First-principles data

When the reaction SiH2Cl2(g) → SiHCl2* + H* (dissociative adsorption) at facing atoms of two dimer rows (bare Si and bare Si) on bare Si(001)-2×1 surface (2.36 nm² simulation cell) is calculated with r2SCAN+rVV10 (remark: not checked against measurements), the adsorption energy prior to reaction, negative for binding is -0.40 eV.